| Formula | Symmetry | Theory | Result |
|---|---|---|---|
| SrPdBi2 | Cmcm | r2SCAN+rVV10 | unscreened free-electron (Drude) plasma energy 3.98 eV; smallest principal Drude plasma energy ħω_p 2.39 eV; lowest-energy plasmon 10.40 eV; negative of the ratio of the real to the imaginary part of the permittivity at 633 nm 0.21; α_s (opaque sample) 43 %; VLT (10 nm film) 40 % |
| ErIr3B2 | P6/mmm | r2SCAN meta-GGA | unscreened free-electron (Drude) plasma energy 4.44 eV; smallest principal Drude plasma energy ħω_p 3.29 eV; lowest-energy plasmon 22.11 eV; α_s (opaque sample) 43 %; VLT (10 nm film) 23 %; width of the photon-energy range with hyperbolic dispersion 0.00 eV |
| ZrNbW6 | P4/mmm | r2SCAN meta-GGA | unscreened free-electron (Drude) plasma energy 7.04 eV; lowest-energy plasmon 15.02 eV; negative of the ratio of the real to the imaginary part of the permittivity at 633 nm 0.17; α_s (opaque sample) 36 %; VLT (10 nm film) 21 %; width of the photon-energy range with hyperbolic dispersion 0.00 eV |
| BaIn4Sn2 | P42/mnm | r2SCAN meta-GGA | unscreened free-electron (Drude) plasma energy 4.16 eV; smallest principal Drude plasma energy ħω_p 3.67 eV; lowest-energy plasmon 10.74 eV; negative of the ratio of the real to the imaginary part of the permittivity at 633 nm 0.76; α_s (opaque sample) 25 %; VLT (10 nm film) 16 % |
| LaZnSi2 | I41/amd | r2SCAN meta-GGA | unscreened free-electron (Drude) plasma energy 3.43 eV; smallest principal Drude plasma energy ħω_p 2.56 eV; lowest-energy plasmon 14.83 eV; negative of the ratio of the real to the imaginary part of the permittivity at 633 nm 0.28; α_s (opaque sample) 38 %; VLT (10 nm film) 22 % |
| LaPdAgAl2 | P4/nmm | r2SCAN meta-GGA | unscreened free-electron (Drude) plasma energy 4.48 eV; smallest principal Drude plasma energy ħω_p 3.44 eV; lowest-energy plasmon 11.76 eV; negative of the ratio of the real to the imaginary part of the permittivity at 633 nm 0.52; α_s (opaque sample) 36 %; VLT (10 nm film) 34 % |
| BaMgAg2Zn | Imm2 | r2SCAN meta-GGA | unscreened free-electron (Drude) plasma energy 4.69 eV; smallest principal Drude plasma energy ħω_p 4.47 eV; lowest-energy plasmon 8.26 eV; negative of the ratio of the real to the imaginary part of the permittivity at 633 nm 1.1; α_s (opaque sample) 26 %; VLT (10 nm film) 38 % |
| CaAu10Sn | Pmmm | r2SCAN meta-GGA | unscreened free-electron (Drude) plasma energy 4.76 eV; smallest principal Drude plasma energy ħω_p 4.06 eV; negative of the ratio of the real to the imaginary part of the permittivity at 633 nm 0.76; α_s (opaque sample) 33 %; VLT (10 nm film) 35 %; width of the photon-energy range with hyperbolic dispersion 0.00 eV |
| BiIn3Te4 | Immm | r2SCAN+rVV10 | unscreened free-electron (Drude) plasma energy 4.97 eV; smallest principal Drude plasma energy ħω_p 4.77 eV; α_s (opaque sample) 38 %; VLT (10 nm film) 21 %; mean imaginary dielectric constant ε₂ due to interband transitions at wavelengths of 800 to 2500 nm 26 |
| CaLa3Cu4 | P4/mmm | r2SCAN meta-GGA | unscreened free-electron (Drude) plasma energy 4.05 eV; smallest principal Drude plasma energy ħω_p 3.97 eV; lowest-energy plasmon 11.32 eV; negative of the ratio of the real to the imaginary part of the permittivity at 633 nm 0.06; α_s (opaque sample) 40 %; VLT (10 nm film) 31 % |
| Zr6InBi | Amm2 | r2SCAN meta-GGA | unscreened free-electron (Drude) plasma energy 2.66 eV; smallest principal Drude plasma energy ħω_p 2.31 eV; lowest-energy plasmon 16.11 eV; α_s (opaque sample) 43 %; VLT (10 nm film) 21 %; width of the photon-energy range with hyperbolic dispersion 0.00 eV |
| SrAu10In | Pmmm | r2SCAN meta-GGA | unscreened free-electron (Drude) plasma energy 4.73 eV; smallest principal Drude plasma energy ħω_p 4.03 eV; negative of the ratio of the real to the imaginary part of the permittivity at 633 nm 0.61; α_s (opaque sample) 33 %; VLT (10 nm film) 35 %; width of the photon-energy range with hyperbolic dispersion 0.00 eV |
| Ta2Ni2Rh | P4/mbm | r2SCAN meta-GGA | unscreened free-electron (Drude) plasma energy 3.43 eV; smallest principal Drude plasma energy ħω_p 2.54 eV; lowest-energy plasmon 11.68 eV; α_s (opaque sample) 45 %; VLT (10 nm film) 22 %; width of the photon-energy range with hyperbolic dispersion 0.00 eV |
| La2Pt3ZnAl4 | P-4m2 | r2SCAN meta-GGA | unscreened free-electron (Drude) plasma energy 4.22 eV; smallest principal Drude plasma energy ħω_p 2.79 eV; lowest-energy plasmon 14.13 eV; negative of the ratio of the real to the imaginary part of the permittivity at 633 nm 0.48; α_s (opaque sample) 38 %; VLT (10 nm film) 33 % |
| LaPtZnGa2 | Imm2 | r2SCAN meta-GGA | unscreened free-electron (Drude) plasma energy 5.07 eV; smallest principal Drude plasma energy ħω_p 4.59 eV; lowest-energy plasmon 13.59 eV; negative of the ratio of the real to the imaginary part of the permittivity at 633 nm 0.59; α_s (opaque sample) 37 %; VLT (10 nm film) 30 % |
| Sr3Ni3Cu | Cmcm | r2SCAN meta-GGA | unscreened free-electron (Drude) plasma energy 2.58 eV; smallest principal Drude plasma energy ħω_p 2.37 eV; lowest-energy plasmon 7.50 eV; negative of the ratio of the real to the imaginary part of the permittivity at 633 nm 0.07; α_s (opaque sample) 46 %; VLT (10 nm film) 32 % |
| LaY2Ga6 | P6/mmm | r2SCAN meta-GGA | unscreened free-electron (Drude) plasma energy 4.18 eV; smallest principal Drude plasma energy ħω_p 3.79 eV; lowest-energy plasmon 13.68 eV; α_s (opaque sample) 50 %; VLT (10 nm film) 29 %; width of the photon-energy range with hyperbolic dispersion 0.00 eV |
| Ca3Ni2Ge4 | C2/m | r2SCAN meta-GGA | unscreened free-electron (Drude) plasma energy 3.38 eV; smallest principal Drude plasma energy ħω_p 2.17 eV; lowest-energy plasmon 14.60 eV; α_s (opaque sample) 49 %; VLT (10 nm film) 34 %; width of the photon-energy range with hyperbolic dispersion 0.00 eV |
| Hf4Ir2In5 | P2/m | r2SCAN meta-GGA | unscreened free-electron (Drude) plasma energy 3.64 eV; smallest principal Drude plasma energy ħω_p 2.22 eV; lowest-energy plasmon 13.93 eV; α_s (opaque sample) 42 %; VLT (10 nm film) 22 %; width of the photon-energy range with hyperbolic dispersion 0.00 eV |
| Y3As2Te | P-3m1 | r2SCAN+rVV10 | unscreened free-electron (Drude) plasma energy 3.46 eV; smallest principal Drude plasma energy ħω_p 2.15 eV; lowest-energy plasmon 1.32 eV; onset of interband transitions 0.52 eV; transparency window width above the plasmon energy 0.00 eV; α_s (opaque sample) 63 % |
| Ba2Au3Sn4Sb | P-4m2 | r2SCAN meta-GGA | unscreened free-electron (Drude) plasma energy 3.56 eV; smallest principal Drude plasma energy ħω_p 1.71 eV; lowest-energy plasmon 11.14 eV; negative of the ratio of the real to the imaginary part of the permittivity at 633 nm 0.19; α_s (opaque sample) 40 %; VLT (10 nm film) 24 % |
| MgIr2Cu | C2/m | r2SCAN meta-GGA | unscreened free-electron (Drude) plasma energy 4.85 eV; smallest principal Drude plasma energy ħω_p 2.88 eV; lowest-energy plasmon 15.04 eV; negative of the ratio of the real to the imaginary part of the permittivity at 633 nm 0.22; α_s (opaque sample) 38 %; VLT (10 nm film) 19 % |
| Y3Sc3ReTe2 | P-62m | r2SCAN meta-GGA | unscreened free-electron (Drude) plasma energy 1.76 eV; smallest principal Drude plasma energy ħω_p 1.64 eV; lowest-energy plasmon 15.06 eV; α_s (opaque sample) 49 %; VLT (10 nm film) 28 %; width of the photon-energy range with hyperbolic dispersion 0.00 eV |
| Tc2As3 | P-1 | r2SCAN meta-GGA | unscreened free-electron (Drude) plasma energy 1.33 eV; smallest principal Drude plasma energy ħω_p 0.91 eV; lowest-energy plasmon 21.96 eV; α_s (opaque sample) 52 %; VLT (10 nm film) 25 %; width of the photon-energy range with hyperbolic dispersion 0.00 eV |
| La2RuCu3Ga4 | P-4m2 | r2SCAN meta-GGA | unscreened free-electron (Drude) plasma energy 3.79 eV; smallest principal Drude plasma energy ħω_p 2.54 eV; lowest-energy plasmon 13.50 eV; negative of the ratio of the real to the imaginary part of the permittivity at 633 nm 0.46; α_s (opaque sample) 37 %; VLT (10 nm film) 28 % |
| Sc2CrGa3 | P63/mmc | r2SCAN meta-GGA | unscreened free-electron (Drude) plasma energy 2.18 eV; smallest principal Drude plasma energy ħω_p 1.98 eV; lowest-energy plasmon 14.89 eV; α_s (opaque sample) 45 %; VLT (10 nm film) 24 %; width of the photon-energy range with hyperbolic dispersion 0.00 eV |
| CaPt5P | P4/mmm | r2SCAN meta-GGA | unscreened free-electron (Drude) plasma energy 4.42 eV; smallest principal Drude plasma energy ħω_p 4.19 eV; α_s (opaque sample) 43 %; VLT (10 nm film) 17 %; width of the photon-energy range with hyperbolic dispersion 0.00 eV; mean imaginary dielectric constant ε₂ due to interband transitions at wavelengths of 800 to 2500 nm 26 |
| Ca2Rh5InB2 | P4/mbm | r2SCAN meta-GGA | unscreened free-electron (Drude) plasma energy 3.58 eV; smallest principal Drude plasma energy ħω_p 3.28 eV; lowest-energy plasmon 12.74 eV; α_s (opaque sample) 46 %; VLT (10 nm film) 33 %; width of the photon-energy range with hyperbolic dispersion 0.00 eV |
| Zr2Ru5B2Sb | P4/mbm | r2SCAN meta-GGA | unscreened free-electron (Drude) plasma energy 2.64 eV; smallest principal Drude plasma energy ħω_p 1.71 eV; lowest-energy plasmon 22.08 eV; α_s (opaque sample) 50 %; VLT (10 nm film) 17 %; width of the photon-energy range with hyperbolic dispersion 0.00 eV |
| Ba2CaPt7Al2 | R-3m | r2SCAN meta-GGA | unscreened free-electron (Drude) plasma energy 2.93 eV; smallest principal Drude plasma energy ħω_p 2.69 eV; lowest-energy plasmon 20.58 eV; negative of the ratio of the real to the imaginary part of the permittivity at 633 nm 0.16; α_s (opaque sample) 41 %; VLT (10 nm film) 27 % |
| ZnIn2Ga3 | Cm | r2SCAN meta-GGA | unscreened free-electron (Drude) plasma energy 8.33 eV; smallest principal Drude plasma energy ħω_p 6.76 eV; lowest-energy plasmon 12.35 eV; negative of the ratio of the real to the imaginary part of the permittivity at 633 nm 1.4; α_s (opaque sample) 15 %; VLT (10 nm film) 10 % |
| Ru2MnGa | P4/mmm | r2SCAN meta-GGA | unscreened free-electron (Drude) plasma energy 4.83 eV; smallest principal Drude plasma energy ħω_p 4.67 eV; lowest-energy plasmon 19.79 eV; α_s (opaque sample) 41 %; VLT (10 nm film) 23 %; width of the photon-energy range with hyperbolic dispersion 0.00 eV |